Computed values

HSE06-D3(BJ)//r²SCAN+rVV10 predicts that the etch step SOCl2(g) → Cl (on 1 Ga) + SOCl (on 1 As) (SOCl2 breaking its S-Cl bond) on pristine GaAs(110) (1.35 nm² cell) (remark: not checked against measurements; a lower path may exist) has an activation energy from the adsorbed state of 0.13 eV, a relative TS energy (separated reactants = 0) of -0.60 eV, an E_a,rev of 1.25 eV and an overall activation energy (maximum energy increase from any state to any subsequent state) of 0.13 eV.
r²SCAN-D4/SMD//B3LYP-D4 with 12 explicit outer waters gives the [VO2F3]²⁻, H⁺/[VOF3(OH)]²⁻ couple in aqueous solution (remark: the method's mean absolute error on like measurements is 0.30 V) a standard reduction potential on the SHE scale of 0.27 V.
PBEsol gives the band of the symmetric Ru-C stretch of CH bonded to two C and Ru (one mode per cell) at the reacting site after the step RuCp2 → Ru(C5H5)* + C5H5* on clean Cu(111) (0.9 nm² cell) (remark: such values missed their lab check in r2SCAN+rVV10; the product may have lower forms) a harmonic vibrational wavenumber ν̃ of 388 cm⁻¹.
HSE06 gives iridium incorporated on the zirconium sublattice (Ir_Zr) in m-ZrO2 (net spin 2 μB at charge +1 and 1 μB at charge 0) (remark: the spin is unsure; such barriers missed their lab check, and real ones can be far lower) a Marcus electron-capture barrier, q = +1 of 2.14 eV.
DD-PBE0 on HSE06 geometries predicts that a lanthanum–zinc defect pair (La_Al–Zn_Al) in sapphire (Al2O3) (charge 0, spin 1/2, about C1 symmetry, nucleus: O with 2 Al at 1.87 to 1.91 Å, 1 Zn at 2.06 Å, 1 O at 2.14 Å and 1 La at 2.19 Å, 2.14 Å from the atom with the most spin) has a ¹⁷O isotropic hyperfine coupling constant of -83.6 MHz, an A_dip(¹⁷O) (A∥ = A_iso + 2A_dip) of -58.4 MHz, an oxygen-17 quadrupole coupling constant (QCC) of -5.34 MHz and an integrated spin magnetization in the atom's Voronoi volume of 0.342 electrons.
r²SCAN+rVV10 gives a single Fe adatom on Ta(110) (remark: functionals disagree on its spin) a nearest-neighbour distance to Ta at the preferred adsorption site of 2.47 Å, a height above the topmost atom of the clean surface at the most stable adsorption site of 1.75 Å, a net atomic charge from Bader analysis at the most stable site of -0.40 e and an abs(m_s) of the adatom from Hirshfeld partitioning, lowest-energy adsorption site of 2.66 μB.
ωB97M-V/C-PCM//B3LYP-D4 predicts that the reaction of the F⁻ anion with Si(OSiH3)(OH)2–OSiH3 (model compound for SiO2) that cleaves the Si–O linkage in water (no further explicit waters, etchant at 1 mol/L, associative path) (remark: this method missed its lab check; with so few waters the barrier may be far off) has a ΔG‡ at 25 °C (maximum rise in G from the reactants or any prior minimum) of 39.8 kJ/mol and a log10 of the pseudo-first-order Eyring rate constant per bond in s⁻¹ at 25 °C and 1 mol/L etchant of 5.8.
ωB97M-V//ωB97X-D3(BJ) gives gaseous Ir(NCMe) (name: (acetonitrile)iridium) (remark: not checked against measurements; a ground state's spin is unsure) an adiabatic EA (anion rearranges during geometry optimization) of 0.99 eV.
r²SCAN+rVV10 gives the etch step (*Ge)2(*GeH)Ge• + SF4(g) → (*Ge)2(*GeH)GeF + SF3(g) (the dangling bond taking F from SF4) on H-terminated Ge(100)-(2×1) (one H per dimer atom) (1.28 nm² cell) a change in zero-point energy from the adsorbed reactant to the transition state of -0.03 eV, a ZPE correction to the transition-state energy relative to the separated reactants of -0.04 eV and a ZPE correction to the reactant adsorption energy of -0.01 eV.
r²SCAN+rVV10 predicts that the ligand transfer F* + HCl → Cl* + HF, which hands Cl to a top La atom (originally bonded to 9 F) on (0001)-oriented LaF3 surface (1.33 nm² cell) (remark: not checked against measurements) has an energy of the deepest minimum found relative to the separated reactants of -1.00 eV and a reaction energy from the most strongly bound state found to the separated products of 0.84 eV.
rev-vdW-DF2 gives the band of the bend of NH bonded to three Al (the 4th highest in wavenumber of 4 such; one mode per cell) at the reacting site after the step N-H* + HfCl4 → N-HfCl3* + HCl on AlN(10-10), with one NH2 on each top Al and one H on each top N (0.9 nm² cell) (remark: the product may have lower forms) a harmonic vibrational wavenumber ν̃ of 908 cm⁻¹.
PBEsol gives a single Nb adatom at an A step (with a square microfacet) of Pt(111) (remark: the adatom is metastable, as it's lower once it enters or rearranges the surface) a relative energy of the lower-edge step site (terrace = 0) of -1.610 eV.